We ran DFT-PBEsol on Be_{Si} in 4H-SiC (polytype: 4H, site: Si (hexagonal), charge: -2 e) and found that its on-site force constant of Be (softest direction) is 10.1 eV/Å², its on-site force constant of Be (intermediate direction) is 10.7 eV/Å² and its on-site force constant of Be (stiffest direction) is 10.7 eV/Å².
When Be_{Al} in corundum (Al2O3) (charge state -1, Be relaxed off-center) is calculated with DFT-r2SCAN, the on-site force constant of Be (softest direction) is 4.9 eV/Å², the on-site force constant of Be (intermediate direction) is 16.4 eV/Å² and the on-site force constant of Be (stiffest direction) is 16.4 eV/Å².
When Be_{B} in zinc-blende BP in F-43m (defect charge of -1) is calculated with DFT-HSE06, the on-site force constant of Be (in any direction) is 16.9 eV/Å².